{"formula": "orthorhombic CdBe₂S₂Se", "sg": "No. 44", "case": "-0.8% uniaxial strain along [100]", "xc": "r2SCAN meta-GGA", "largest Se–ligand distance in the first coordination shell [Å]": 2.240, "avg. transverse strain ε_T [%]": 0.172}